Compound  Symmetry  System  Functional  Remark  Result
RuVO4  P21/c  +2% biaxial strain in the (001) plane, other dimensions held  PET-OMAD-S (machine-learned potential)  -  energy relative to the unstrained cell 13.97 meV/atom; mean in-plane stress, positive in tension 11.90 GPa
TaGe₂ (tantalum digermanide)  P6₂22, No. 180  uniaxially strained by +3% along [0001], zero transverse strain  PET-OMat-S (machine-learned potential)  -  energy relative to the unstrained cell 13.50 meV/atom; uniaxial stress, positive in tension 8.357 GPa
ε-iron monosilicide  P2₁3, No. 198  uniaxially strained by +2.4% along [001], zero transverse strain  GGA-PBE  -  energy relative to the unstrained cell 6.888 meV/atom; uniaxial stress, positive in tension 8.230 GPa
orthorhombic platinum monosilicide  Pnma, No. 62  (001) in-plane biaxial strain of +2%, no out-of-plane cell relaxation  SevenNet-0 (machine-learned potential)  -  energy relative to the unstrained cell 9.148 meV/atom; mean in-plane stress, positive in tension 4.170 GPa
TiTaC2  P4/mmm  -1% uniaxial strain along [100]  MACE-MPA-0 (machine-learned potential)  -  energy relative to the unstrained cell 1.748 meV/atom; uniaxial stress, positive in tension -5.271 GPa
K₂Te (dipotassium telluride)  Fm3̄m, No. 225  (110) plane strained biaxially by -0.5%  GGA-PBE  -  energy relative to the unstrained cell 0.169 meV/atom; mean in-plane stress, positive in tension -0.118 GPa
SeTeW  P6̄m2, No. 187  (0001) plane strained biaxially by +0.5%  rev-vdW-DF2  -  energy relative to the unstrained cell 0.634 meV/atom; mean in-plane stress, positive in tension 0.925 GPa
AlGaInSb₃  P3m1, No. 156  (0001) plane strained biaxially by -3.6%  PET-OMat-S+D3(BJ) (machine-learned potential)  -  energy relative to the unstrained cell 25.84 meV/atom; mean in-plane stress, positive in tension -3.860 GPa
ordered NbAs₀.₅P₀.₅  Imm2, No. 44  (001) plane strained biaxially by -0.5%  GGA-PBE  -  energy relative to the unstrained cell 0.963 meV/atom; mean in-plane stress, positive in tension -1.676 GPa
In2Ga4Se3S3  -  sheet, +3% uniaxial strain along a shortest lattice vector  MACE-MPA-0 (machine-learned potential)  -  energy relative to the unstrained cell 5.173 meV/atom; uniaxial stress, positive in tension 1.680 N/m
ordered Ga₀.₅Al₁.₅O₃  Cm, No. 8  uniaxially strained by +1.6% along [001], zero transverse strain  SevenNet-l3i5 (machine-learned potential)  -  energy relative to the unstrained cell 2.805 meV/atom; uniaxial stress, positive in tension 5.563 GPa
ordered AlP₀.₅As₀.₅  R3̄m, No. 166  (0001) plane strained biaxially by +1%  GFN1-xTB (tight binding)  -  energy relative to the unstrained cell 1.426 meV/atom; mean in-plane stress, positive in tension 1.306 GPa
WMoSe3Te  P3m1  -4.5% uniaxial strain along [1-100]  SevenNet-l3i5+D3(BJ) (machine-learned potential)  -  energy relative to the unstrained cell 12.58 meV/atom; uniaxial stress, positive in tension -4.168 GPa
Ag₇Cd  Cmmm, No. 65  (010) plane strained biaxially by +2%  LDA  doubtful  energy relative to the unstrained cell 3.949 meV/atom
SSe₃Sn₆Te₂  C2/m, No. 12  (001) in-plane biaxial strain of +2.4%, no out-of-plane cell relaxation  GGA-PBEsol  -  energy relative to the unstrained cell 11.44 meV/atom; mean in-plane stress, positive in tension 2.644 GPa
hexagonal gallium mononitride  -  (0001) plane strained biaxially by +1%  r²SCAN  -  energy relative to the unstrained cell 3.234 meV/atom; mean in-plane stress, positive in tension 4.446 GPa